Computed values

When Ta<sub>2</sub>BaCsO<sub>6</sub>F (No. 123) is calculated with hybrid DFT (HSE06), the calculated minimum direct band gap is 4.90 eV and the calculated band gap with SOC is 4.17 eV.